With DFT (PBEsol), we obtain for InAlS₂ (space group C2/c, monoclinic) a calculated band gap of 0.4 eV.
With PET-OMat-S (machine-learned potential), we obtain for TaWSiC₃ (space group P3m1, trigonal) a lowest optical phonon at the zone centre (negative if imaginary) of 56.32 cm⁻¹.
Calculations on Pt₂TeS₃ (space group P3̄m1, trigonal) with N12 yield a calculated band gap of 0.2 eV.
With DFT (r2SCAN), we obtain for Li₂Mg₂TlGaO₆ (space group C2, monoclinic) (-0.75% biaxial strain in the (001) plane) a lowest optical phonon at the zone centre (negative if imaginary) of 129.3 cm⁻¹, a mean electronic relative permittivity of 3.994 and a long-wavelength refractive index (mean over directions) of 1.999.